Within r2SCAN meta-GGA, Mg substituting for In (site 2 of 2) in ScIn2GaN4 (space group R3m) (1 in 8) is found to have a lattice constant a of 3.183 Å, a lattice constant c of 31.06 Å, a mean distance from the doped site to its 6 nearest neighbours of 2.277 Å and a change in volume per atom of -1.152 %.

Nb2W3Mo4 (space group P-3m1) was studied in r2SCAN meta-GGA, where its lattice constant a equals 4.492 Å, its lattice constant c equals 8.329 Å, its density equals 12.79 g/cm³, its mean distance to the nearest neighbour equals 2.735 Å and its shortest distance between two atoms equals 2.712 Å.

Within r2SCAN meta-GGA, Na2O6TeTi (space group R3) is found to have a lattice constant a of 5.224 Å and a lattice constant c of 15.69 Å.

Within r2SCAN+D3(BJ), AlGa3Se4 (space group P63mc) is found to have a lattice constant a of 3.751 Å and a lattice constant c of 32.33 Å.

Within r2SCAN meta-GGA, P on the Se site (site 1 of 2) in SeTeZn2 (space group P1) (1 out of 8) is found to have a lattice constant a of 4.129 Å, a lattice constant b of 7.208 Å, a lattice constant c of 7.205 Å, a mean distance from the doped site to its 4 nearest neighbours of 2.309 Å and a change in volume per atom of -1.012 %.

GeN2SiV4 (space group P-6m2) was studied in r2SCAN meta-GGA, where its lattice constant a equals 2.954 Å, its lattice constant c equals 11.97 Å, its density equals 6.103 g/cm³, its mean distance to the nearest neighbour equals 2.147 Å and its shortest distance between two atoms equals 1.994 Å.

Within r2SCAN meta-GGA, CuIn3Ni (space group P3m1) is found to have a lattice constant a of 4.463 Å and a lattice constant c of 5.286 Å.

Au on the Si site in Nb3Si2 (space group P4/mbm) (1 out of 12) was studied in r2SCAN meta-GGA, where its lattice constant a equals 6.771 Å, its lattice constant c equals 3.509 Å, its mean distance from the doped site to its 9 nearest neighbours equals 2.716 Å and its change in volume per atom equals 1.284 %.

Within r2SCAN meta-GGA, N6Nb4TaZr (space group P3m1) is found to have a lattice constant a of 2.995 Å and a lattice constant c of 16.75 Å.

Within r2SCAN meta-GGA, Ga substituting for Si in orthorhombic BeSiN2 (space group Pna21) (1 in 16) is found to have a lattice constant a of 4.993 Å, a lattice constant b of 5.744 Å, a lattice constant c of 4.688 Å, a mean distance from the doped site to its 4 nearest neighbours of 1.894 Å and a change in volume per atom of 0.814 %.

Within r2SCAN meta-GGA, Ag6MgPd2 (space group C2/m) is found to have a lattice constant a of 12.37 Å, a lattice constant b of 4.004 Å, a lattice constant c of 6.394 Å, a density of 9.793 g/cm³, a mean distance to the nearest neighbour of 2.816 Å and a β of the conventional cell of 108.8 °.

Within DFT (PBEsol), Co3N (space group P6322) is found to have a lattice constant a of 4.464 Å and a lattice constant c of 4.275 Å.

Mo on the Ti site in G-phase Al16Co7Ti6 (1 out of 6) was studied in DFT (PBEsol), where its lattice constant a equals 11.63 Å, its mean distance from the doped site to its 16 nearest neighbours equals 2.912 Å and its change in volume per atom equals -0.725 %.

Ge on the P site in Ag2CuPS4 (space group I-4) (1 out of 4) was studied in r2SCAN meta-GGA, where its lattice constant a equals 5.634 Å, its lattice constant c equals 10.14 Å, its mean distance from the doped site to its 4 nearest neighbours equals 2.221 Å and its change in volume per atom equals 1.277 %.

Ti on the Hf site (site 2 of 2) in C5Hf2WZr2 (space group R3m) (16.7% Ti doping) was studied in r2SCAN meta-GGA, where its lattice constant a equals 3.242 Å, its lattice constant c equals 39.77 Å, its mean distance from the doped site to its 6 nearest neighbours equals 2.262 Å and its change in volume per atom equals -1.095 %.

Within HSE06 hybrid DFT, I on the Cl site (next to 2 Cd and 2 Sr) in CdCl2O2PbSr (space group Cm) (1 out of 8) is found to have a lattice constant a of 12.30 Å, a lattice constant b of 3.941 Å, a lattice constant c of 7.673 Å, a mean distance from the doped site to its 4 nearest neighbours of 3.253 Å and a change in volume per atom of 3.332 %.

Fe substituting for Ta (site 1 of 2) in 6R-TaS2 (space group R3m) (1 in 8) was studied in r2SCAN+rVV10, where its lattice constant a equals 3.337 Å, its lattice constant c equals 35.84 Å, its mean distance from the doped site to its 6 nearest neighbours equals 2.345 Å and its change in volume per atom equals -0.880 %.

Sn on the In site (site 2 of 3) in BiIn3Se6 (space group P21/m) (1 out of 12) was studied in r2SCAN meta-GGA, where its lattice constant a equals 11.31 Å, its lattice constant b equals 4.080 Å, its lattice constant c equals 13.34 Å, its mean distance from the doped site to its 5 nearest neighbours equals 2.803 Å and its change in volume per atom equals 0.569 %.

HfS7Sn3Te (space group P3m1) was studied in r2SCAN+D3(BJ), where its lattice constant a equals 3.699 Å and its lattice constant c equals 24.26 Å.

Ir substituting for Ni in Ti2Ni (space group Fd-3m) (1 in 8) was studied in r2SCAN meta-GGA, where its lattice constant a equals 11.29 Å, its mean distance from the doped site to its 12 nearest neighbours equals 2.730 Å and its change in volume per atom equals 1.315 %.

L10 FeNi (space group P4/mmm) was studied in r2SCAN meta-GGA, where its lattice constant a equals 2.513 Å and its lattice constant c equals 3.535 Å. Measurements on FeNi (P4/mmm) find a = 2.533, c = 3.582 Å (tetrataenite, X-ray diffraction).

Within r2SCAN meta-GGA, Y4CNO2 (space group I4/mmm) is found to have a lattice constant a of 4.910 Å and a lattice constant c of 9.739 Å.

Co on the Ni site in HfNi4Ti (space group F-43m) (1 out of 16) was studied in r2SCAN meta-GGA, where its lattice constant a equals 6.754 Å, its mean distance from the doped site to its 6 nearest neighbours equals 2.384 Å and its change in volume per atom equals -0.163 %.

Within r2SCAN meta-GGA, Ti on the vanadium site in Mg3O8V2 (space group Cmce) (1 out of 4) is found to have a lattice constant a of 6.086 Å, a lattice constant b of 11.40 Å, a lattice constant c of 8.371 Å, a mean distance from the doped site to its 4 nearest neighbours of 1.826 Å and a change in volume per atom of 1.557 %.

Within r2SCAN meta-GGA, Cu on the Pb site in beta-O2Pb (1 out of 8) is found to have a lattice constant a of 4.967 Å, a lattice constant c of 3.309 Å, a mean distance from the doped site to its 6 nearest neighbours of 1.979 Å and a change in volume per atom of -3.529 %.

Within r2SCAN meta-GGA, Al on the Cd site (site 1 of 8) in Cd4S3Se (space group R3m) (1 out of 24) is found to have a lattice constant a of 4.198 Å, a lattice constant c of 82.14 Å, a mean distance from the doped site to its 4 nearest neighbours of 2.305 Å and a change in volume per atom of -0.355 %.

Cl substituting for O (3-fold site) in CsOsNO3 (space group Pnma) (1 in 12) was studied in r2SCAN meta-GGA, where its lattice constant a equals 8.640 Å, its lattice constant b equals 7.153 Å, its lattice constant c equals 8.352 Å, its mean distance from the doped site to its nearest neighbour equals 2.248 Å and its change in volume per atom equals 4.148 %.

BiCGeSc4 (space group P21/m) was studied in r2SCAN meta-GGA, where its lattice constant a equals 6.248 Å, its lattice constant b equals 6.262 Å and its lattice constant c equals 7.942 Å.

Ce on the Sc site in 2H-CuO2Sc (space group P63/mmc) (1 out of 8) was studied in DFT (PBEsol), where its lattice constant a equals 3.270 Å, its lattice constant c equals 11.27 Å, its mean distance from the doped site to its 6 nearest neighbours equals 2.285 Å and its change in volume per atom equals 4.104 %.

Li substituting for Zn in SrAgZnSi2 (space group I-4m2) (1 in 5) was studied in r2SCAN meta-GGA, where its lattice constant a equals 4.331 Å, its lattice constant c equals 10.48 Å, its mean distance from the doped site to its 4 nearest neighbours equals 2.661 Å and its change in volume per atom equals 0.553 %.

AgHg2S4Tl (space group I-42m) was studied in r2SCAN meta-GGA, where its lattice constant a equals 5.933 Å and its lattice constant c equals 11.76 Å.

Ge2SeSn2Te3 (space group Cm) was studied in DFT (PBEsol), where its lattice constant a equals 7.349 Å, its lattice constant b equals 4.239 Å, its lattice constant c equals 14.32 Å, its density equals 6.383 g/cm³, its mean distance to the nearest neighbour equals 2.897 Å and its mean distance from Ge to its 6 nearest neighbours equals 2.956 Å.